H3PO4-induced splitting of Ti(OH)3-OTi(OH)3 (TiO2 model cluster) at its Ti–O bond under aqueous conditions, no extra explicit H2O, [etchant] = 1 M, pathway where the new group coordinates to the metal first by B3LYP-D4/C-PCM (remark: this method missed its lab check; the metal has fewer neighbors than in many solids, so may react far more easily than its film; the metal may hold too few waters; ωB97M-V's barriers on metals are below measured ones; forms with a further bridge, which can be much lower, were left out) → increase in Gibbs energy at 25 °C across the pair of points setting the barrier in ωB97M-V 59.5 kJ/mol
c-silicon, (Ga_Si–Cr_i) defect complex, charge +1, spin 2, about Cs symmetry, nucleus: Si with 4 Si at 2.33 to 2.42 Å and 1 Cr at 2.52 Å, 2.52 Å from the atom with the most spin, mean of 2 alike by PBEsol on HSE06 geometries (remark: the isotropic part lacks core polarization) → ²⁹Si isotropic hyperfine coupling constant 5.23 MHz, b(²⁹Si) (A∥ = a + 2b) 1.26 MHz